{"compound": "Mg2SiO4 (magnesium orthosilicate)", "space_group": "P-3m1, No. 164", "experiment": "Mg2SiO4 (olivine, Pnma): formation enthalpy = -2175.7 kJ/mol (298.15 K)", "method": "GGA-PBEsol", "E_form [eV atom⁻¹]": -2.87}
{"compound": "Sn3TaS4Se4", "space_group": "P3m1, No. 156", "method": "rVV10", "E_form [eV atom⁻¹]": -0.52}
{"compound": "NaHSe (sodium hydrogen selenide)", "space_group": "R-3m, No. 166", "experiment": "NaHSe (II, R-3m): formation enthalpy = -27.8 kcal/mol", "method": "GGA-PBEsol", "E_form [eV atom⁻¹]": -0.58}
{"compound": "Pb2SeTe", "space_group": "P-3m1, No. 164", "method": "r²SCAN", "E_form [eV atom⁻¹]": -0.45}